Compound; Case; Functional; Remark; ⁶⁷Zn C_Q [MHz]
low-density amorphous InGaZnO4 (5.24 g/cm³); Zn atom (bonded to 4 O at 1.87 to 2.24 Å), defect-free, quenched sample 1; r2SCAN with semicore states; "such values missed their lab check; a learned potential made the glass"; 31.5